We ran r2SCAN on Ca3Rh2Zn3 in Cmcm and found that its mean Bader charge (Ca) is 1.34 e, its mean Bader charge (Rh) is -1.39 e and its mean Bader charge (Zn) is -0.42 e.